First-principles data

An O atom (bonded to 1 In, 1 Ga and 1 Zn; 3.32 Å from the defect) at an O vacancy (charge 0; the missing O was bonded to 2 Ga and 1 Zn; nearest metals Ga at 1.6 Å, Ga at 1.7 Å, Zn at 2.6 Å, Ga at 3.3 Å and Zn at 3.5 Å) in amorphous InGaZnO$_4$ with a low mass density of 5.24 g cm⁻³ was studied in r2SCAN meta-GGA (remark: not checked against measurements; a learned potential made the glass; with the core hole its sign may differ), where its initial-state O 1s binding-energy shift (relative to its element's mean in the defect-free film) equals 0.39 eV and its initial-state O 1s binding-energy shift (relative to the same atom without the defect) equals -0.38 eV.